Relaxed structures from a DFT study of CH3 adsorbed on Mo(110) precovered with 8.0 O per nm²

They can include metastable forms and reference structures, such as a clean host or a free molecule. Learned potentials proposed many of the starting structures, and made any amorphous part.

A slab (CH3Mo64O9), relaxed in rev-vdW-DF2 with the first 32 atoms held:
77
Lattice="10.9074 0 0 -3.6358 10.2836 0 0 0 22.5" pbc="T T F"
Mo 0 0 6
Mo 2.727 0 6
Mo 5.454 0 6
Mo 8.181 0 6
Mo -0.909 2.571 6
Mo 1.818 2.571 6
Mo 4.545 2.571 6
Mo 7.272 2.571 6
Mo -1.818 5.142 6
Mo 0.909 5.142 6
Mo 3.636 5.142 6
Mo 6.363 5.142 6
Mo -2.727 7.713 6
Mo 0 7.713 6
Mo 2.727 7.713 6
Mo 5.454 7.713 6
Mo 0.909 1.285 8.226
Mo 3.636 1.285 8.226
Mo 6.363 1.285 8.226
Mo 9.089 1.285 8.226
Mo 0 3.856 8.226
Mo 2.727 3.856 8.226
Mo 5.454 3.856 8.226
Mo 8.181 3.856 8.226
Mo -0.909 6.427 8.226
Mo 1.818 6.427 8.226
Mo 4.545 6.427 8.226
Mo 7.272 6.427 8.226
Mo -1.818 8.998 8.226
Mo 0.909 8.998 8.226
Mo 3.636 8.998 8.226
Mo 6.363 8.998 8.226
Mo 10.887 0.021 10.417
Mo 10.003 2.551 10.443
Mo -1.812 5.155 10.444
Mo 3.591 5.159 10.433
Mo -2.722 7.723 10.442
Mo -0.92 10.279 10.435
Mo 1.828 10.276 10.45
Mo 1.799 2.571 10.495
Mo 4.534 2.571 10.491
Mo 7.275 2.581 10.499
Mo 0.883 5.144 10.465
Mo 6.345 5.162 10.496
Mo 0.005 7.709 10.507
Mo 2.712 7.736 10.491
Mo 5.438 7.735 10.495
Mo 4.554 10.28 10.458
Mo -1.897 9.06 12.563
Mo 0.979 1.28 12.692
Mo 3.714 1.307 12.67
Mo 6.391 1.297 12.671
Mo 9.174 1.289 12.713
Mo 8.154 3.843 12.669
Mo -0.158 3.918 12.684
Mo 2.67 3.907 12.671
Mo 5.274 4.001 12.704
Mo 1.815 6.34 12.688
Mo -0.988 6.42 12.734
Mo 4.444 6.419 12.673
Mo 7.279 6.359 12.674
Mo 6.383 8.95 12.67
Mo 0.837 9.066 12.689
Mo 3.562 9.192 12.809
O 7.779 2.231 13.846
O 2.345 2.328 13.834
O 5.067 2.278 13.844
O 5.831 7.3 13.803
O 2.271 8.043 13.816
O -0.603 8.161 13.81
O -0.332 2.234 13.887
O 6.812 4.759 13.86
O 5.077 9.914 13.889
C 0.17 5.507 14.507
H 0.193 4.464 14.896
H 1.133 5.957 14.854
H -0.604 6.023 15.111

A slab (CH3Mo64O9), relaxed in rev-vdW-DF2 with the first 32 atoms held:
77
Lattice="10.9074 0 0 -3.6358 10.2836 0 0 0 22.5" pbc="T T F"
Mo 0 0 6
Mo 2.727 0 6
Mo 5.454 0 6
Mo 8.181 0 6
Mo -0.909 2.571 6
Mo 1.818 2.571 6
Mo 4.545 2.571 6
Mo 7.272 2.571 6
Mo -1.818 5.142 6
Mo 0.909 5.142 6
Mo 3.636 5.142 6
Mo 6.363 5.142 6
Mo -2.727 7.713 6
Mo 0 7.713 6
Mo 2.727 7.713 6
Mo 5.454 7.713 6
Mo 0.909 1.285 8.226
Mo 3.636 1.285 8.226
Mo 6.363 1.285 8.226
Mo 9.089 1.285 8.226
Mo 0 3.856 8.226
Mo 2.727 3.856 8.226
Mo 5.454 3.856 8.226
Mo 8.181 3.856 8.226
Mo -0.909 6.427 8.226
Mo 1.818 6.427 8.226
Mo 4.545 6.427 8.226
Mo 7.272 6.427 8.226
Mo -1.818 8.998 8.226
Mo 0.909 8.998 8.226
Mo 3.636 8.998 8.226
Mo 6.363 8.998 8.226
Mo 2.712 0.008 10.416
Mo 6.336 5.149 10.418
Mo -3.626 10.28 10.428
Mo 1.809 10.279 10.441
Mo 4.551 10.277 10.435
Mo 1.823 2.555 10.474
Mo 4.53 2.567 10.494
Mo 7.257 2.57 10.484
Mo 9.985 2.574 10.511
Mo 0.911 5.146 10.454
Mo 3.618 5.133 10.492
Mo 9.076 5.159 10.492
Mo -0.015 7.737 10.451
Mo 2.725 7.716 10.517
Mo 5.462 7.715 10.49
Mo 8.169 7.726 10.466
Mo 0.819 9.053 12.616
Mo 0.97 1.28 12.661
Mo 3.693 1.29 12.691
Mo 6.464 1.269 12.679
Mo 9.194 1.254 12.698
Mo -0.001 3.904 12.665
Mo 5.451 3.886 12.666
Mo 8.015 3.944 12.701
Mo -0.918 6.407 12.679
Mo 4.607 6.356 12.692
Mo 7.209 6.381 12.67
Mo 1.711 6.505 12.705
Mo -1.821 9.058 12.682
Mo 3.557 9.058 12.704
Mo 6.274 9.071 12.676
Mo 2.575 3.926 12.81
O 7.833 2.235 13.846
O -0.352 2.253 13.831
O 5.109 2.312 13.838
O -1.373 4.797 13.843
O -2.445 7.405 13.805
O 2.157 8.135 13.842
O 4.986 8.082 13.835
O 2.334 2.259 13.872
O 3.114 5.525 13.865
C -0.3 9.704 14.526
H -1.365 9.479 14.806
H 3.493 0.432 14.945
H 0.309 9.013 15.132

A slab (CH3Mo64O9), relaxed in rev-vdW-DF2 with the first 32 atoms held:
77
Lattice="10.9074 0 0 -3.6358 10.2836 0 0 0 22.5" pbc="T T F"
Mo 0 0 6
Mo 2.727 0 6
Mo 5.454 0 6
Mo 8.181 0 6
Mo -0.909 2.571 6
Mo 1.818 2.571 6
Mo 4.545 2.571 6
Mo 7.272 2.571 6
Mo -1.818 5.142 6
Mo 0.909 5.142 6
Mo 3.636 5.142 6
Mo 6.363 5.142 6
Mo -2.727 7.713 6
Mo 0 7.713 6
Mo 2.727 7.713 6
Mo 5.454 7.713 6
Mo 0.909 1.285 8.226
Mo 3.636 1.285 8.226
Mo 6.363 1.285 8.226
Mo 9.089 1.285 8.226
Mo 0 3.856 8.226
Mo 2.727 3.856 8.226
Mo 5.454 3.856 8.226
Mo 8.181 3.856 8.226
Mo -0.909 6.427 8.226
Mo 1.818 6.427 8.226
Mo 4.545 6.427 8.226
Mo 7.272 6.427 8.226
Mo -1.818 8.998 8.226
Mo 0.909 8.998 8.226
Mo 3.636 8.998 8.226
Mo 6.363 8.998 8.226
Mo 4.512 2.594 10.442
Mo -1.817 5.159 10.427
Mo -0.016 7.706 10.427
Mo 8.16 7.727 10.42
Mo 2.702 0.004 10.493
Mo 5.435 0.007 10.491
Mo 8.174 0.005 10.491
Mo -0.896 2.569 10.452
Mo 1.799 2.57 10.485
Mo 7.259 2.586 10.491
Mo 0.916 5.137 10.499
Mo 3.631 5.161 10.485
Mo 6.351 5.164 10.493
Mo 2.733 7.702 10.451
Mo 5.461 7.713 10.461
Mo -3.633 10.276 10.461
Mo -0.983 6.479 12.578
Mo 3.617 1.347 12.668
Mo 9.083 1.257 12.668
Mo 6.19 1.408 12.711
Mo 2.753 3.838 12.709
Mo 8.2 3.804 12.672
Mo 5.39 3.853 12.668
Mo -0.09 3.957 12.662
Mo 7.28 6.375 12.667
Mo 1.693 6.479 12.661
Mo -1.766 9.007 12.668
Mo 0.965 8.998 12.671
Mo 3.66 9.014 12.669
Mo 6.409 8.965 12.705
Mo 0.711 1.324 12.814
Mo 4.441 6.601 12.813
O 7.733 2.188 13.844
O 6.772 4.731 13.819
O -0.386 10.035 13.819
O 2.332 9.977 13.844
O 1.292 2.926 13.851
O 3.125 5.519 13.851
O 5.965 7.305 13.896
O -3.081 9.937 13.896
O 5.05 9.926 13.853
C 0.104 5.712 14.422
H 0.02 4.689 14.857
H 1.04 6.134 14.856
H -0.719 6.293 14.897
